Simulation summary

Within r2SCAN, Mg₂WCo₅B₂ (space group P4/mbm) is found to have a states at Fermi level with spin-orbit coupling of 0.46 per eV per atom and a cohesive energy with spin-orbit coupling of 4.72 eV/atom.
YNiPd (space group Imma) was studied in r2SCAN, where its elastic constant (C44) equals 49.5 GPa, its elastic constant (C55) equals 60.8 GPa and its elastic constant (C66) equals 36.0 GPa.
Ba2TmCu3O6 (space group P4/mmm) was studied in r2SCAN shifted to the HSE06 gap, where its refractive index at long wavelengths equals 2.18, its electronic permittivity equals 4.75, its refractive index at 589 nm equals 2.30, its birefringence at long wavelengths equals 0.331, its birefringence at 589 nm equals 0.438 and its onset of direct absorption at 1 per μm equals 3.12 eV.
Within r2SCAN, MgZn₂O₃ (space group Immm) is found to have a quadrupole coupling size (Zn) of 0.614 MHz and a highest NQR line (Zn) of 0.170 MHz.